DFT results

Q: What does HSE06 hybrid DFT give for orthoenstatite-type MgGeO₃ ((001) in-plane biaxial strain of -2.25%)?
A: The wavenumber of the lowest-lying optical phonon at the Brillouin zone centre (negative if imaginary) is 59.75 cm-1.

Task: estimate the PET-OMat-S (machine-learned potential) result for MgCrRh₂ in No. 123.
Answer: wavenumber of the lowest-lying optical phonon at the Brillouin zone centre (negative if imaginary) 131.6 cm-1

Q: What does MACE-MPA-0 (machine-learned potential) give for PtCoSn in C2/m?
A: The wavenumber of the lowest-lying optical phonon at the Brillouin zone centre (negative if imaginary) is 65.16 cm-1.

Task: estimate the DFT (PBEsol) result for CsMgIrCl6 in P312.
Answer: wavenumber of the lowest-lying optical phonon at the Brillouin zone centre (negative if imaginary) 42.09 cm-1, relative permittivity εr (electronic contribution, averaged over directions) 3.050, onset of the high-absorption region (α ≥ 10/μm) 4.070 eV, reflectivity R(λ = 589 nm) 12.04 %, refractive index at a wavelength of 589 nm 2.062 and imaginary refractive index (589 nm) 0.008

Q: What does DFT (PBEsol) give for BeHgSnSe₄ in No. 82?
A: The wavenumber of the lowest-lying optical phonon at the Brillouin zone centre (negative if imaginary) is 48.92 cm-1.

Task: estimate the DFT (PBEsol) result for LaY₂O₄ in No. 63.
Answer: wavenumber of the lowest-lying optical phonon at the Brillouin zone centre (negative if imaginary) 43.00 cm-1

Q: What does DFT (PBEsol) give for Hf4IrZn3 in Pmmm?
A: The wavenumber of the lowest-lying optical phonon at the Brillouin zone centre (negative if imaginary) is 44.60 cm-1.

Task: estimate the DFT (PBEsol) result for Co₄Pt₅Zn in No. 123.
Answer: wavenumber of the lowest-lying optical phonon at the Brillouin zone centre (negative if imaginary) 44.25 cm-1

Task: estimate the MACE-MPA-0 (machine-learned potential) result for CaZnO₂ in No. 59.
Answer: wavenumber of the lowest-lying optical phonon at the Brillouin zone centre (negative if imaginary) -139.6 cm-1

Task: estimate the PET-OMAD-S (machine-learned potential) result for Ga₆AlN₃Sb₄ in No. 44.
Answer: wavenumber of the lowest-lying optical phonon at the Brillouin zone centre (negative if imaginary) 16.41 cm-1

Task: estimate the MACE-MPA-0 (machine-learned potential) result for Ag₂CdPbO₄ in No. 10.
Answer: wavenumber of the lowest-lying optical phonon at the Brillouin zone centre (negative if imaginary) -31.02 cm-1

Task: estimate the PET-MAD-S 1.6 (machine-learned potential) result for CdGa₄P₄Se in No. 160.
Answer: wavenumber of the lowest-lying optical phonon at the Brillouin zone centre (negative if imaginary) 36.38 cm-1

Task: estimate the PET-OMat-S (machine-learned potential) result for CeCoAs₂ in No. 129.
Answer: wavenumber of the lowest-lying optical phonon at the Brillouin zone centre (negative if imaginary) 86.83 cm-1

Q: What does CHGNet 0.3.0 (machine-learned potential) give for H₈Zn₃P₂O₁₂ in No. 14?
A: The wavenumber of the lowest-lying optical phonon at the Brillouin zone centre (negative if imaginary) is 54.14 cm-1.

Task: estimate the PET-OMat-S (machine-learned potential) result for Ru₅Co₃ in No. 229.
Answer: wavenumber of the lowest-lying optical phonon at the Brillouin zone centre (negative if imaginary) -191.8 cm-1

Task: estimate the PET-MAD-S 1.6 (machine-learned potential) result for Ir₄MgZnHf₂ in No. 139.
Answer: wavenumber of the lowest-lying optical phonon at the Brillouin zone centre (negative if imaginary) 71.17 cm-1

Q: What does PET-OMat-S (machine-learned potential) give for Ti₅TaSiC₃ in No. 156?
A: The wavenumber of the lowest-lying optical phonon at the Brillouin zone centre (negative if imaginary) is -66.59 cm-1.

Task: estimate the DFT (PBEsol) result for SiSn in P63mc.
Answer: wavenumber of the lowest-lying optical phonon at the Brillouin zone centre (negative if imaginary) 48.19 cm-1

Q: What does MACE-MPA-0 (machine-learned potential) give for MoWRh₂Co₄ in No. 38?
A: The wavenumber of the lowest-lying optical phonon at the Brillouin zone centre (negative if imaginary) is 105.7 cm-1.

Q: What does DFT (PBEsol) give for AlBN2 in R3m?
A: The wavenumber of the lowest-lying optical phonon at the Brillouin zone centre (negative if imaginary) is 300.8 cm-1, the relative permittivity εr (electronic contribution, averaged over directions) is 4.884, the mean long-wavelength refractive index is 2.210 and the refractive index difference ne − no is -0.014.

Q: What does WC give for CsNa₂Au₃Sb₂ in No. 166?
A: The wavenumber of the lowest-lying optical phonon at the Brillouin zone centre (negative if imaginary) is 30.34 cm-1.

Q: What does DFT (PBEsol) give for Mo2Al3 in I4/mmm?
A: The wavenumber of the lowest-lying optical phonon at the Brillouin zone centre (negative if imaginary) is 140.5 cm-1.

Task: estimate the DFT (PBEsol) result for Ag₂HgGeS₄ in No. 121.
Answer: wavenumber of the lowest-lying optical phonon at the Brillouin zone centre (negative if imaginary) 25.07 cm-1

Q: What does r2SCAN meta-GGA give for TiPo in No. 194?
A: The wavenumber of the lowest-lying optical phonon at the Brillouin zone centre (negative if imaginary) is 71.33 cm-1.